DFT results

According to MACE-MPA-0 (machine-learned potential), monoclinic VNb₄Ta₃C₅N₃ (Cm, monoclinic) has a shear modulus (Hill average) of 90.19 GPa, a Young's modulus (Hill average) of 245.5 GPa, a highest zone-centre vibration of the computed cell of 548.8 cm⁻¹, an energy of mixing from Ta3Nb4VN8 and Ta3Nb4VC8 in the Cm structure of 41.63 meV/atom, a Poisson's ratio (Hill average) of 0.361 and a longitudinal speed of sound in a polycrystal of 6.471 km/s.
According to SevenNet-0+D3(BJ) (machine-learned potential), tetragonal Sn₂SiGeO₈ (I4̄, tetragonal) has a shear modulus (Hill average) of 52.51 GPa, a Young's modulus (Hill average) of 144.4 GPa, a highest zone-centre vibration of the computed cell of 822.5 cm⁻¹ and an energy of mixing from SnGeO4 and SnSiO4 in the I41/a structure of 5.420 meV/atom.
According to PET-OMAD-S (machine-learned potential), In2Ga2AlAs5 (R3m) has a shear modulus (Hill average) of 30.19 GPa, a Young's modulus (Hill average) of 77.37 GPa, an elastic constant C11 of 104.9 GPa, an elastic constant C12 of 38.94 GPa, an elastic constant C13 of 31.63 GPa and an elastic constant C33 of 116.9 GPa.
At the PET-MAD-S 1.6 (machine-learned potential) level, monoclinic Sn₃GeF₈ (C2, monoclinic) shows a shear modulus (Hill average) of 6.58 GPa, a Young's modulus (Hill average) of 17.22 GPa, a highest zone-centre vibration of the computed cell of 494.8 cm⁻¹, an energy of mixing from SnF2 and GeF2 in the P41212 structure of -1.286 meV/atom, a Poisson's ratio (Hill average) of 0.308 and a longitudinal speed of sound in a polycrystal of 2.275 km/s.